Calculated properties

Task: estimate the HSE06 hybrid DFT result for the (100) surface of Au3Ag (I4/mmm) (4.1 Å film).
Answer: calculated band gap Eg 0.0 eV

Task: estimate the HSE06 hybrid DFT result for rhombohedral In8GaSn6 (R-3).
Answer: calculated band gap Eg 0.0 eV

Q: What does HSE06 hybrid DFT give for orthorhombic SrMgSn(001) surface (Pnma) (13.1 Å film)?
A: The calculated band gap Eg is 0.4 eV.

Task: estimate the HSE03 result for tetragonal BaSr8Ca4(100) surface (I4/m) (14.8 Å film).
Answer: calculated band gap Eg 0.0 eV